Calculated properties

Calculations on Y$_{2}$VSbO$_{8}$ in I$\bar{4}$m2 with PET-OMAD-S (machine-learned potential) yield an elastic constant C44 of 44.39 GPa, a Poisson's ratio (Hill average) of 0.332, a longitudinal speed of sound in a polycrystal of 6.398 km/s, a transverse speed of sound in a polycrystal of 3.210 km/s and an elastic Debye temperature of 446.2 K. Calculations on Cu$_{2}$InAlTe$_{4}$ in I$\bar{4}$ with PET-OMat-S+D3(BJ) (machine-learned potential) yield an elastic constant C44 of 28.11 GPa, a Poisson's ratio (Hill average) of 0.334, a longitudinal speed of sound in a polycrystal of 3.740 km/s, a transverse speed of sound in a polycrystal of 1.867 km/s and an elastic Debye temperature of 204.7 K. With SOGGA11, we obtain for IrPTe in P2$_{1}$3 an elastic constant C44 of 91.36 GPa, a Poisson's ratio (Hill average) of 0.252, a longitudinal speed of sound in a polycrystal of 5.603 km/s, a transverse speed of sound in a polycrystal of 3.227 km/s and an elastic Debye temperature of 404.5 K. Calculations on Mg$_{2}$HfIn in P4/mmm with PET-OMat-S (machine-learned potential) yield an elastic constant C44 of 53.07 GPa, a Poisson's ratio (Hill average) of 0.224, a longitudinal speed of sound in a polycrystal of 4.319 km/s, a transverse speed of sound in a polycrystal of 2.576 km/s and an elastic Debye temperature of 306.3 K. Calculations on LaZrPd$_{2}$Ge$_{2}$ in P$\bar{3}$m1 with SevenNet-0 (machine-learned potential) yield an elastic constant C44 of 23.44 GPa, a Poisson's ratio (Hill average) of 0.391, a longitudinal speed of sound in a polycrystal of 4.036 km/s, a transverse speed of sound in a polycrystal of 1.706 km/s and an elastic Debye temperature of 209.9 K. With PBEsol, we obtain for BaIrAsO$_{6}$ in P312 an elastic constant C44 of 35.39 GPa, a largest spin moment on one atom of 0.885 μB, a Poisson's ratio (Hill average) of 0.324, a longitudinal speed of sound in a polycrystal of 5.026 km/s, a transverse speed of sound in a polycrystal of 2.563 km/s and an elastic Debye temperature of 352.1 K. Calculations on MgIrCuAl in F$\bar{4}$3m with rev-vdW-DF2 yield an elastic constant C44 of 90.03 GPa and a Poisson's ratio (Hill average) of 0.351. With PBEsol, we obtain for AgIn$_{2}$AsS$_{2}$ in I$\bar{4}$m2 an elastic constant C44 of 23.25 GPa, a Poisson's ratio (Hill average) of 0.360, a longitudinal speed of sound in a polycrystal of 4.024 km/s, a transverse speed of sound in a polycrystal of 1.883 km/s and an elastic Debye temperature of 215.0 K. With PET-OMAD-S (machine-learned potential), we obtain for Zr$_{2}$InAl in P4/mmm an elastic constant C44 of 81.55 GPa, a Poisson's ratio (Hill average) of 0.273, a longitudinal speed of sound in a polycrystal of 5.130 km/s, a transverse speed of sound in a polycrystal of 2.868 km/s and an elastic Debye temperature of 350.3 K. Calculations on NbVC in P4/nmm with PET-MAD-S 1.6 (machine-learned potential) yield an elastic constant C44 of 118.9 GPa, a Poisson's ratio (Hill average) of 0.258, a longitudinal speed of sound in a polycrystal of 7.750 km/s, a transverse speed of sound in a polycrystal of 4.423 km/s and an elastic Debye temperature of 636.3 K. With PBEsol, we obtain for Tl$_{2}$GaAl$_{2}$N$_{5}$ in I$\bar{4}$m2 an elastic constant C44 of 93.63 GPa, a Poisson's ratio (Hill average) of 0.303, a longitudinal speed of sound in a polycrystal of 5.711 km/s, a transverse speed of sound in a polycrystal of 3.035 km/s and an elastic Debye temperature of 428.7 K. Calculations on W$_{4}$MoC$_{5}$ in P$\bar{6}$m2 with PET-OMat-S (machine-learned potential) yield an elastic constant C44 of 242.5 GPa, a Poisson's ratio (Hill average) of 0.218, a longitudinal speed of sound in a polycrystal of 7.122 km/s, a transverse speed of sound in a polycrystal of 4.277 km/s and an elastic Debye temperature of 642.4 K. Calculations on Mg5InAl in P4/mmm with PBEsol yield an elastic constant C44 of 23.88 GPa, a Poisson's ratio (Hill average) of 0.302, a longitudinal speed of sound in a polycrystal of 4.882 km/s, a transverse speed of sound in a polycrystal of 2.601 km/s and an elastic Debye temperature of 303.9 K. With PET-OMAD-S (machine-learned potential), we obtain for Mg$_{3}$Cd$_{4}$S$_{5}$Se$_{2}$ in R3m an elastic constant C44 of 12.77 GPa, a Poisson's ratio (Hill average) of 0.377, a longitudinal speed of sound in a polycrystal of 4.304 km/s, a transverse speed of sound in a polycrystal of 1.915 km/s and an elastic Debye temperature of 220.7 K. With PET-OMat-S (machine-learned potential), we obtain for BaMgAu$_{2}$ in R$\bar{3}$m an elastic constant C44 of 16.97 GPa, a Poisson's ratio (Hill average) of 0.295, a longitudinal speed of sound in a polycrystal of 2.854 km/s, a transverse speed of sound in a polycrystal of 1.540 km/s and an elastic Debye temperature of 169.2 K. With PET-OMat-S (machine-learned potential), we obtain for Co2FeAl in P4/mmm an elastic constant C44 of 137.8 GPa, a Poisson's ratio (Hill average) of 0.270, a longitudinal speed of sound in a polycrystal of 6.601 km/s, a transverse speed of sound in a polycrystal of 3.705 km/s and an elastic Debye temperature of 543.1 K. Calculations on strontium cobalt copper oxide (SrCoCu2O4) in P4/mmm with SevenNet-l3i5 (machine-learned potential) yield an elastic constant C44 of 18.48 GPa, a highest zone-centre vibration of the computed cell of 499.4 cm⁻¹, a Poisson's ratio (Hill average) of 0.302, a longitudinal speed of sound in a polycrystal of 5.179 km/s, a transverse speed of sound in a polycrystal of 2.758 km/s and an elastic Debye temperature of 383.8 K. Calculations on LiTlRuH$_{6}$ in P312 with PET-OMat-S (machine-learned potential) yield an elastic constant C44 of 3.11 GPa and a Poisson's ratio (Hill average) of 0.363. With PBEsol, we obtain for PbSnSSe in R3m an elastic constant C44 of 50.39 GPa, a Poisson's ratio (Hill average) of 0.263, a longitudinal speed of sound in a polycrystal of 3.781 km/s, a transverse speed of sound in a polycrystal of 2.144 km/s and an elastic Debye temperature of 239.6 K. With PET-MAD-S 1.6 (machine-learned potential), we obtain for RuPtGa$_{2}$ in P4/mmm an elastic constant C44 of 87.41 GPa, a Poisson's ratio (Hill average) of 0.318, a longitudinal speed of sound in a polycrystal of 4.902 km/s, a transverse speed of sound in a polycrystal of 2.535 km/s and an elastic Debye temperature of 350.8 K. Calculations on Ba$_{4}$SbTe$_{2}$Cl in I4/mmm with PET-MAD-S 1.6 (machine-learned potential) yield an elastic constant C44 of 12.05 GPa, a Poisson's ratio (Hill average) of 0.237, a longitudinal speed of sound in a polycrystal of 3.291 km/s, a transverse speed of sound in a polycrystal of 1.931 km/s and an elastic Debye temperature of 182.8 K. Calculations on LiTaIrAl in F$\bar{4}$3m with LDA yield an elastic constant C44 of 149.6 GPa, a Poisson's ratio (Hill average) of 0.270, a longitudinal speed of sound in a polycrystal of 5.332 km/s, a transverse speed of sound in a polycrystal of 2.995 km/s and an elastic Debye temperature of 412.5 K. With PET-OMat-S (machine-learned potential), we obtain for HfNbMoN$_{3}$ in P312 an elastic constant C44 of 188.5 GPa, a Poisson's ratio (Hill average) of 0.270, a longitudinal speed of sound in a polycrystal of 6.917 km/s, a transverse speed of sound in a polycrystal of 3.882 km/s and an elastic Debye temperature of 577.0 K. With MACE-MPA-0 (machine-learned potential), we obtain for Si$_{3}$Ge$_{3}$N$_{8}$ in R$\bar{3}$m an elastic constant C44 of 176.6 GPa, a Poisson's ratio (Hill average) of 0.174, a Vickers hardness (empirical estimate) of 31.06 GPa, a longitudinal speed of sound in a polycrystal of 9.884 km/s, a transverse speed of sound in a polycrystal of 6.210 km/s and an elastic Debye temperature of 971.0 K. Calculations on Sr$_{4}$BiTe$_{2}$Br in I4/mmm with PET-OMat-S (machine-learned potential) yield an elastic constant C44 of 12.69 GPa, a Poisson's ratio (Hill average) of 0.241, a longitudinal speed of sound in a polycrystal of 3.215 km/s, a transverse speed of sound in a polycrystal of 1.877 km/s and an elastic Debye temperature of 184.3 K. Calculations on Ti3Cr2 in R-3m with SevenNet-0 (machine-learned potential) (remark: doubtful: it relaxed to a cell whose proportions differ from the given one's by over 8%) yield an elastic constant C44 of 13.91 GPa, a Poisson's ratio (Hill average) of 0.417, a longitudinal speed of sound in a polycrystal of 5.242 km/s, a transverse speed of sound in a polycrystal of 1.979 km/s and an elastic Debye temperature of 274.0 K. With EAM (force field), we obtain for TiMo2Pt in P42/mmc an elastic constant C44 of 62.33 GPa, a Poisson's ratio (Hill average) of 0.334, a longitudinal speed of sound in a polycrystal of 5.345 km/s, a transverse speed of sound in a polycrystal of 2.669 km/s and an elastic Debye temperature of 351.1 K. Calculations on CuNi2AuN in P4/mmm with PET-OMat-S (machine-learned potential) yield an elastic constant C44 of 52.24 GPa, a Poisson's ratio (Hill average) of 0.347, a longitudinal speed of sound in a polycrystal of 4.870 km/s, a transverse speed of sound in a polycrystal of 2.357 km/s and an elastic Debye temperature of 349.5 K. With PET-OMat-S (machine-learned potential), we obtain for Al$_{7}$As$_{5}$Sb$_{2}$ in I$\bar{4}$m2 an elastic constant C44 of 45.41 GPa, a Poisson's ratio (Hill average) of 0.256, a Vickers hardness (empirical estimate) of 5.387 GPa, a longitudinal speed of sound in a polycrystal of 5.369 km/s, a transverse speed of sound in a polycrystal of 3.074 km/s and an elastic Debye temperature of 346.1 K. Calculations on InAl4N4As in R3m with PET-OMat-S (machine-learned potential) yield an elastic constant C44 of 60.24 GPa, a Poisson's ratio (Hill average) of 0.292, a Vickers hardness (empirical estimate) of 9.310 GPa, a longitudinal speed of sound in a polycrystal of 6.989 km/s, a transverse speed of sound in a polycrystal of 3.788 km/s and an elastic Debye temperature of 526.3 K. With LDA, we obtain for RaTiO$_{3}$ in Pm$\bar{3}$m an elastic constant C44 of 134.0 GPa, a Poisson's ratio (Hill average) of 0.240, a longitudinal speed of sound in a polycrystal of 6.458 km/s, a transverse speed of sound in a polycrystal of 3.778 km/s and an elastic Debye temperature of 533.6 K. With PET-MAD-S 1.6 (machine-learned potential), we obtain for BaSrBiBr in R-3m an elastic constant C44 of 17.04 GPa, a highest zone-centre vibration of the computed cell of 133.0 cm⁻¹, a Poisson's ratio (Hill average) of 0.297, a longitudinal speed of sound in a polycrystal of 2.834 km/s, a transverse speed of sound in a polycrystal of 1.523 km/s and an elastic Debye temperature of 145.3 K.